- hydroxylated anatase TiO₂ (001) facet with 4.7 singly coordinated OH groups per nm², surface Ti atom (bonded to 5 O, and to Cl of the adsorbate; 1.5 Å below the adsorbate-free surface's top heavy atom) beside the adsorbed product of the step O-H* + TiCl4 → O-TiCl3* + HCl, coverage = 0.78/nm2: r2SCAN ΔSCF on r2SCAN+rVV10 geometries (remark: its lab check passed, but had no case like this; the real surface's full reconstruction is left out; its calibration, in a metal, may not carry over; the product may have lower forms; less sure, as electrons probably drifted into a level that the hole pulls down; less sure for a transition metal in a compound) Ti 2p3/2 binding energy (referenced to the vacuum level of the adsorbate-free surface, calibrated to one measured line) 463.53 eV